Relaxed structures from a DFT study of these cases:
- the Si-Ti pair (Si on Cu's site and Ti on Cu's site) in Cu (Fm-3m); 108-site supercell
- Si on Cu's site in Cu (Fm-3m); 108-site supercell
- Ti on Cu's site in Cu (Fm-3m); 108-site supercell

They can include metastable forms, forms that only their symmetry keeps from distorting, and reference structures, such as a clean host or a free molecule. Many lattices were held, and may come from another functional. Learned potentials proposed many of the starting structures, and made any amorphous part.

A supercell with Si in place of Cu and Ti in place of Cu (106 Cu, 1 Si and 1 Ti atoms), relaxed in r2SCAN:
108
Lattice="0 0 10.7158 10.7158 0 0 0 10.7158 0" pbc="T T T"
Cu 0.045 0.026 0
Si 7.086 0.058 0
Cu 1.804 1.808 0
Cu 5.363 1.78 0
Cu 8.921 1.772 0
Cu 3.582 3.562 0
Cu 7.147 3.595 0
Cu 10.714 3.57 0
Cu 1.807 5.337 0
Cu 5.336 5.34 0
Cu 8.939 5.363 0
Cu 0.036 7.108 0
Cu 3.574 7.145 0
Cu 7.118 7.098 0
Cu 1.781 8.921 0
Cu 5.372 8.939 0
Ti 8.945 8.914 0
Cu 3.549 10.712 0
Cu 1.797 0.009 1.802
Cu 5.345 0.01 1.797
Cu 8.929 0.029 1.819
Cu 0.007 1.797 1.794
Cu 3.569 1.796 1.792
Cu 7.134 1.799 1.797
Cu 1.789 3.576 1.792
Cu 5.348 3.575 1.792
Cu 8.932 3.571 1.787
Cu 0.01 5.349 1.797
Cu 7.135 5.347 1.802
Cu 3.568 5.355 1.792
Cu 1.795 7.134 1.797
Cu 5.347 7.137 1.794
Cu 8.931 7.111 1.823
Cu 0.033 8.929 1.823
Cu 3.573 8.927 1.787
Cu 7.115 8.931 1.819
Cu 0.009 0.01 3.583
Cu 3.569 0.007 3.577
Cu 7.133 0.011 3.605
Cu 1.789 1.795 3.577
Cu 5.349 1.795 3.577
Cu 8.93 1.805 3.586
Cu 0.007 3.575 3.579
Cu 3.569 3.575 3.578
Cu 7.137 3.575 3.577
Cu 8.931 5.341 3.592
Cu 1.791 5.353 3.578
Cu 5.349 5.355 3.577
Cu 0.01 7.134 3.585
Cu 3.569 7.137 3.579
Cu 7.134 7.135 3.583
Cu 1.803 8.928 3.592
Cu 5.339 8.929 3.586
Cu 8.931 8.929 3.569
Cu 1.79 0.007 5.358
Cu 5.341 0.006 5.358
Cu 8.937 0.001 5.358
Cu 0.006 1.794 5.358
Cu 3.567 1.794 5.358
Cu 7.138 1.803 5.358
Cu 1.789 3.576 5.358
Cu 5.35 3.577 5.358
Cu 8.932 3.574 5.358
Cu 0.008 5.353 5.358
Cu 3.568 5.355 5.358
Cu 7.137 5.354 5.358
Cu 1.791 7.136 5.358
Cu 5.349 7.138 5.358
Cu 8.932 7.142 5.358
Cu 0.002 8.928 5.358
Cu 3.57 8.928 5.358
Cu 7.143 8.922 5.358
Cu 0.009 0.01 7.133
Cu 3.569 0.007 7.138
Cu 7.133 0.011 7.111
Cu 1.789 1.795 7.138
Cu 5.349 1.795 7.139
Cu 8.93 1.805 7.13
Cu 0.007 3.575 7.137
Cu 3.569 3.575 7.138
Cu 7.137 3.575 7.138
Cu 8.931 5.341 7.124
Cu 1.791 5.353 7.138
Cu 5.349 5.355 7.138
Cu 0.01 7.134 7.131
Cu 3.569 7.137 7.137
Cu 7.134 7.135 7.133
Cu 1.803 8.928 7.124
Cu 5.339 8.929 7.13
Cu 8.931 8.929 7.147
Cu 1.797 0.009 8.914
Cu 5.345 0.01 8.919
Cu 8.929 0.029 8.897
Cu 0.007 1.797 8.922
Cu 3.569 1.796 8.924
Cu 7.134 1.799 8.919
Cu 1.789 3.576 8.924
Cu 5.348 3.575 8.924
Cu 8.932 3.571 8.929
Cu 0.01 5.349 8.919
Cu 7.135 5.347 8.914
Cu 3.568 5.355 8.924
Cu 1.795 7.134 8.919
Cu 5.347 7.137 8.922
Cu 8.931 7.111 8.893
Cu 0.033 8.929 8.893
Cu 3.573 8.927 8.929
Cu 7.115 8.931 8.897

A supercell with Si in place of Cu and Ti in place of Cu (106 Cu, 1 Si and 1 Ti atoms), relaxed in r2SCAN:
108
Lattice="0 0 10.7158 10.7158 0 0 0 10.7158 0" pbc="T T T"
Cu 0.03 0 0
Ti 3.563 0 0
Si 7.131 0 0
Cu 1.758 1.823 0
Cu 5.395 1.817 0
Cu 8.922 1.78 0
Cu 3.572 3.57 0
Cu 7.159 3.609 0
Cu 10.697 3.585 0
Cu 1.783 5.358 0
Cu 5.35 5.358 0
Cu 8.939 5.358 0
Cu 3.572 7.146 0
Cu 7.159 7.107 0
Cu 10.697 7.131 0
Cu 1.758 8.893 0
Cu 5.395 8.899 0
Cu 8.922 8.936 0
Cu 1.758 0 1.823
Cu 5.395 0 1.817
Cu 8.922 0 1.78
Cu 3.576 1.819 1.819
Cu 7.154 1.791 1.791
Cu 10.703 1.796 1.796
Cu 1.777 3.583 1.797
Cu 5.365 3.584 1.797
Cu 8.931 3.577 1.794
Cu 3.568 5.358 1.788
Cu 7.15 5.358 1.8
Cu 10.713 5.358 1.793
Cu 1.777 7.133 1.797
Cu 5.365 7.131 1.797
Cu 8.931 7.139 1.794
Cu 3.576 8.897 1.819
Cu 7.154 8.925 1.791
Cu 10.703 8.92 1.796
Cu 3.572 0 3.57
Cu 7.159 0 3.609
Cu 10.697 0 3.585
Cu 1.777 1.797 3.583
Cu 5.365 1.797 3.584
Cu 8.931 1.794 3.577
Cu 3.57 3.59 3.59
Cu 7.148 3.576 3.576
Cu 10.713 3.579 3.579
Cu 1.78 5.358 3.579
Cu 5.36 5.358 3.579
Cu 8.931 5.358 3.579
Cu 3.57 7.126 3.59
Cu 7.148 7.14 3.576
Cu 10.713 7.137 3.579
Cu 1.777 8.919 3.583
Cu 5.365 8.919 3.584
Cu 8.931 8.922 3.577
Cu 1.783 0 5.358
Cu 5.35 0 5.358
Cu 8.939 0 5.358
Cu 3.568 1.788 5.358
Cu 7.15 1.8 5.358
Cu 10.713 1.793 5.358
Cu 1.78 3.579 5.358
Cu 5.36 3.579 5.358
Cu 8.931 3.579 5.358
Cu 3.569 5.358 5.358
Cu 7.147 5.358 5.358
Cu 10.713 5.358 5.358
Cu 1.78 7.137 5.358
Cu 5.36 7.136 5.358
Cu 8.931 7.137 5.358
Cu 3.568 8.928 5.358
Cu 7.15 8.916 5.358
Cu 10.713 8.923 5.358
Cu 3.572 0 7.146
Cu 7.159 0 7.107
Cu 10.697 0 7.131
Cu 1.777 1.797 7.133
Cu 5.365 1.797 7.131
Cu 8.931 1.794 7.139
Cu 3.57 3.59 7.126
Cu 7.148 3.576 7.14
Cu 10.713 3.579 7.137
Cu 1.78 5.358 7.137
Cu 5.36 5.358 7.136
Cu 8.931 5.358 7.137
Cu 3.57 7.126 7.126
Cu 7.148 7.14 7.14
Cu 10.713 7.137 7.137
Cu 1.777 8.919 7.133
Cu 5.365 8.919 7.131
Cu 8.931 8.922 7.139
Cu 1.758 0 8.893
Cu 5.395 0 8.899
Cu 8.922 0 8.936
Cu 3.576 1.819 8.897
Cu 7.154 1.791 8.925
Cu 10.703 1.796 8.92
Cu 1.777 3.583 8.919
Cu 5.365 3.584 8.919
Cu 8.931 3.577 8.922
Cu 3.568 5.358 8.928
Cu 7.15 5.358 8.916
Cu 10.713 5.358 8.923
Cu 1.777 7.133 8.919
Cu 5.365 7.131 8.919
Cu 8.931 7.139 8.922
Cu 3.576 8.897 8.897
Cu 7.154 8.925 8.925
Cu 10.703 8.92 8.92

A supercell with Si in place of Cu and Ti in place of Cu (106 Cu, 1 Si and 1 Ti atoms), relaxed in r2SCAN:
108
Lattice="0 0 10.7158 10.7158 0 0 0 10.7158 0" pbc="T T T"
Cu 1.803 1.794 0.016
Cu 5.351 1.778 0.016
Cu 0.006 3.578 0.01
Cu 3.574 3.574 0.006
Cu 7.136 3.602 0.009
Cu 1.79 5.362 0.006
Cu 5.345 5.363 0.004
Cu 8.937 5.374 0.016
Cu 0.002 7.146 0.006
Cu 3.574 7.146 0.004
Cu 7.138 7.122 0.006
Cu 1.791 8.917 0.004
Cu 5.36 8.932 0.006
Cu 8.922 8.923 0.016
Cu 0.03 10.708 0.009
Cu 3.55 10.71 0.006
Si 7.131 10.703 0.023
Cu 8.923 -0.001 1.782
Cu 3.575 1.787 1.786
Cu 7.143 1.779 1.782
Cu 10.713 1.786 1.788
Cu 1.791 3.578 1.786
Cu 5.35 3.576 1.788
Cu 8.93 3.569 1.788
Cu 0.006 5.363 1.786
Cu 3.569 5.362 1.787
Cu 7.138 5.364 1.794
Cu 1.79 7.141 1.787
Cu 5.351 7.145 1.789
Cu 8.931 7.147 1.786
Cu 0.004 8.922 1.788
Cu 3.573 8.923 1.789
Cu 7.136 8.928 1.79
Cu 1.792 10.71 1.794
Cu 5.356 10.708 1.79
Cu 1.804 1.787 3.555
Cu 5.339 1.789 3.554
Cu 8.932 1.788 3.574
Cu 0.012 3.584 3.563
Cu 3.568 3.579 3.568
Cu 7.134 3.58 3.561
Cu 1.79 5.362 3.567
Cu 5.35 5.363 3.57
Cu 8.931 5.375 3.555
Cu 0.008 7.14 3.568
Cu 3.569 7.14 3.571
Cu 7.138 7.143 3.567
Cu 1.791 8.922 3.57
Cu 5.349 8.921 3.572
Cu 8.933 8.91 3.554
Cu 0.008 10.706 3.561
Cu 3.571 10.71 3.567
Cu 7.134 10.706 3.586
Cu 0.037 1.789 5.323
Cu 7.112 1.796 5.325
Cu 1.797 3.583 5.348
Cu 8.933 3.609 5.323
Cu 0.011 5.369 5.348
Cu 7.137 8.91 5.349
Cu 5.339 10.709 5.349
Cu 8.94 10.684 5.325
Cu 3.569 1.788 5.357
Cu 5.343 3.583 5.35
Cu 3.569 5.364 5.353
Cu 7.134 5.368 5.35
Cu 1.792 7.141 5.353
Cu 5.35 7.14 5.355
Cu 8.932 7.141 5.357
Cu 0.011 8.915 5.35
Cu 3.569 8.922 5.355
Cu 1.796 10.706 5.35
Cu 3.575 0.001 7.146
Cu 1.784 1.788 7.141
Cu 5.359 1.789 7.145
Ti 8.944 1.8 7.128
Cu 0.036 3.608 7.141
Cu 3.568 3.575 7.143
Cu 7.112 3.603 7.144
Cu 1.803 5.375 7.143
Cu 5.339 5.374 7.144
Cu 8.931 5.356 7.141
Cu 0.003 7.14 7.143
Cu 3.57 7.142 7.143
Cu 7.145 7.147 7.146
Cu 1.803 8.911 7.144
Cu 5.342 8.913 7.145
Cu 8.933 8.931 7.145
Cu 0.031 10.684 7.144
Cu 7.116 10.688 7.118
Cu 3.574 1.787 8.929
Cu 1.796 3.582 8.938
Cu 5.346 3.578 8.937
Cu 0.01 5.368 8.938
Cu 3.57 5.363 8.935
Cu 7.135 5.369 8.93
Cu 1.791 7.142 8.935
Cu 5.352 7.146 8.934
Cu 8.931 7.146 8.929
Cu 0.006 8.917 8.937
Cu 3.574 8.924 8.934
Cu 7.136 8.928 8.942
Cu 1.797 10.707 8.93
Cu 5.356 10.708 8.942
Cu 0.029 1.788 8.956
Cu 7.116 1.78 8.963
Cu 8.932 3.601 8.956
Cu 8.924 10.688 8.963
Cu 8.922 1.778 10.712
